AlAs (F-43m) at 6.25% C occupancy of the Al site (1.4×10²¹ C atoms per cm³), periodic array of neutral dopants, at the undoped r2SCAN lattice, site symmetry -43m by r2SCAN meta-GGA (remark: not checked against measurements) -> average C nearest-neighbor distance 2.176 Å, displacement of the C atom from its ideal lattice site 0.00 Å, total magnetization per dopant atom 0.88 Bohr magnetons, average distance from the original host atom to its nearest neighbors before substitution 2.459 Å